Computed values

compound & system & theory & remark & result \\
\hline
gas-phase dissociation AlMe2(hmds) → AlMe2 + hmds & hmds: bis(trimethylsilyl)amido & r²SCAN-D4//ωB97X-D3(BJ) & not checked against measurements & bond dissociation energy at 0 K 4.59 eV \\
the aqueous cleavage of the In-N bond of In(NH2)2(NH3)-NHIn(NH2)2(NH3) (a cluster model of InN) by acid hydrolysis with H3O⁺ & 3 further explicit waters, etchant at 1 mol/L, hydrolysis & ωB97M-V/SMD//B3LYP-D4 & this method missed its lab check; the change with temperature is unreliable; the metal has fewer neighbors than in many solids, so may react far more easily than its film; the metal may hold too few waters; ωB97M-V's barriers on metals are below measured ones; forms with a further bridge, which can be much lower, were left out & ΔG‡ at 80 °C (maximum rise in G from the reactants or any prior minimum) 79.1 kJ mol⁻¹; log10 of the reaction rate per bond in 1/s from the Eyring equation at 80 °C with 1 M etchant 1.2; ΔG‡ at 160 °C (maximum rise in G from the reactants or any prior minimum) 80.9 kJ mol⁻¹; log10 of the reaction rate per bond in 1/s from the Eyring equation at 160 °C with 1 M etchant 3.2 \\